Simulation summary

crystal	space group	method	heat of formation [eV per atom]
La2AuGe	Fm-3m, no. 225	DFT (r2SCAN)	-0.8